cubic ScLiCs2Cl6 (space group #225)
functional: LDA
remark: doubtful: it includes the strain energy of another functional's geometry
formation energy per atom: -2.30 eV atom⁻¹

tetragonal NiHf3 (space group #139)
functional: PET-OMat-S (machine-learned potential)
formation energy per atom: 0.03 eV atom⁻¹